DFT results

Within r²SCAN+rVV10 on rescaled PBEsol geometries, the open [11-2] step on the (111) surface of NiSi2 (nickel disilicide) (fluorite structure, unreconstructed, terrace ending in a whole Si-Ni-Si layer, one layer high, from the vicinal (597) surface with terraces 13.3 Å wide, second lowest-energy edge termination in PBEsol at midway chemical potentials, whose least coordinated atom is Si with 5 neighbours, with 1 more Si atom per period than the crystal and its terraces would have) (remark: this method missed its lab check) is found to have an E_step per period (μ halfway between the pure-element limits) of 1259 meV, a formation energy per unit length of step edge (chemical potentials centered between the pure-element bounds) of 191.2 meV/Å, an E_step per period (Ni-rich, μ_Ni = μ of pure Ni) of 1531 meV and an E_step per period (Si-rich, μ_Si = μ of pure Si) of 988 meV.

The step along [1-10] on the (110) surface of Ir [Fm-3m] (unreconstructed, one layer high, from the vicinal (7 7 -1) surface with terraces 13.4 Å wide) was studied in RPBE on rescaled PBEsol geometries (remark: the same calculation in r2SCAN+rVV10 missed its lab check; not converged with the slab's thickness or the k-mesh; the unreconstructed terrace may be unstable against steps), where its energy to form one repeat length of step edge equals -132 meV and its step energy per unit length equals -48.2 meV/Å.

The step along the [-12-10] direction, of the type produced by an offcut toward (0001), on the (10-11)-oriented surface of Co (cobalt metal) [#194] (unreconstructed, terrace ending in a close pair of planes, one layer high, from the vicinal (30-34) surface with terraces 14.5 Å wide, lowest-energy edge termination in PBEsol, whose least coordinated atom is Co with 7 neighbours) was studied in r²SCAN+rVV10 on rescaled PBEsol geometries (remark: this method missed its lab check; a single point with large forces left, so relaxing it would change the energy; depends on the convention for the terraces' area, here their perpendicular projection), where its energy to form one repeat length of step edge equals 243 meV and its step energy per unit length equals 98.6 meV/Å.

The B step (close-packed, with a triangular microfacet) on the Ti-ended (111) surface of TiN [Fm-3m] (unreconstructed, one layer high, from the vicinal (221) surface with terraces 8.6 Å wide, second lowest-energy edge termination in PBEsol at midway chemical potentials, whose least coordinated atom is Ti with 2 neighbours, with 0.33 fewer N atoms per period than the crystal and its terraces would have) was studied in r²SCAN+rVV10 on rescaled PBEsol geometries (remark: this method missed its lab check; run without spin, though a magnetic state lies lower; the unreconstructed terrace may be unstable against steps), where its E_step per period (μ halfway between the pure-element limits) equals 860 meV, its formation energy per unit length of step edge (chemical potentials centered between the pure-element bounds) equals 287.1 meV/Å, its E_step per period (Ti-rich, μ_Ti = μ of pure Ti) equals 178 meV and its E_step per period (N-rich, μ_N = μ of pure N) equals 1542 meV.